| formula | symmetry | system | functional | remark | net magnetic moment μ [μB per atom] |
|---|---|---|---|---|---|
| Pt₂Ti | Cmmm, no. 65 | - | DFT-PBEsol | doubtful | 0.12 |
| Ru₂GeTa | P4/mmm, no. 123 | - | DFT-PBEsol | - | 0.00 |
| PdNi | I4₁/amd, no. 141 | with the lattice vectors of NiCu | DFT-PBE | - | 0.50 |
| NiW | Pm3̄m, no. 221 | with the lattice vectors of WMo | DFT-PBEsol | - | 0.00 |
| AgCNi3 | Pm-3m | - | DFT-PBE | - | 0.00 |
| Co₂CdGe | Fm3̄m, no. 225 | - | DFT-r2SCAN | - | 0.42 |
| L12 Ni₃Ge | - | with the lattice vectors of Ni₃Si | DFT-PBEsol | - | 0.00 |
| perovskite KVF3 | Pm-3m | - | DFT-HSE06 | not the ground state | 0.60 |